Calculated properties

- MgAlNO (Pca2<sub>1</sub>, orthorhombic): DFT-HSE06 calculated widest band gap in the vicinity of the Fermi level 4.337 eV, calculated E<sub>gap</sub> (HOMO-LUMO) 4.337 eV
- cinnabar-type cadmium(II) telluride, rhodium incorporated on the cadmium sublattice (Rh<sub>Cd</sub>), 1 out of 12: RS-DDH (remark: doubtful: the run may have ended in a false, metastable or unconverged electronic or spin state) calculated widest band gap in the vicinity of the Fermi level 0.427 eV, calculated E<sub>gap</sub> (HOMO-LUMO) 0.000 eV, total spin magnetic moment of the cell 0.004 μ_B, maximum local spin moment 0.005 μ_B; vs measured: undoped CdTe (F-43m): band gap 1.56 eV (0 K)